DFT results

Within HSE06 on r²SCAN geometries, an O atom (bonded to 3 In and 1 Zn at 2.11 to 2.27 Å) in amorphous InZnO_x (In/Zn = 2/1) (defect-free, quenched sample 5) (remark: such values missed their lab check; a learned potential made the glass) is found to have a quadrupole coupling C_Q of ¹⁷O of 3.61 MHz. Within r²SCAN, an O atom (bonded to 1 In and 2 Ga; 2.87 Å from the defect) at an O vacancy holding two H (charge 0; as two H on metals; the missing O was bonded to 3 Ga; nearest metals Ga at 2.1 Å, Ga at 2.3 Å, Ga at 2.9 Å, Zn at 3.0 Å and Ga at 3.2 Å) in amorphous In-Ga-Zn oxide (In:Ga:Zn = 1:4:1) (remark: such values missed their lab check; a learned potential made the glass; includes a lasting rearrangement of the glass; the sign means little, as η is near 1) is found to have a quadrupole coupling C_Q of ¹⁷O of -5.69 MHz and a field-gradient asymmetry η of 0.92.